Calculated properties

Formula	System	Functional	Remark	Result
pristine MgO (100) facet	C atom (bonded to 2 H, C and Al; one of 3 alike) of intact adsorbed AlEt3, coverage = 0.71/nm2	r2SCAN+rVV10	-	bonded C–H distance 1.10 Å; C-C bond distance 1.54 Å; bonded C–Al distance 2.01 Å; vertical offset Δz from the highest non-H atom of the pre-adsorption surface 2.7 Å
gallium zinc oxide (amorphous, 1 Ga per 1 Zn)	O atom (bonded to 2 Ga and 1 Zn; 2.50 Å from the defect) at an O vacancy holding one H (charge -1; as H on metal; the missing O was bonded to 1 Ga and 3 Zn; nearest metals Zn at 1.7 Å, Ga at 1.7 Å, Zn at 1.8 Å, Zn at 2.1 Å and Zn at 3.7 Å)	HSE06 on r2SCAN geometries	such values missed their lab check; a learned potential made the glass; it may ionize in a larger cell; metals trap two of the electrons	NQCC C_Q for ¹⁷O -5.58 MHz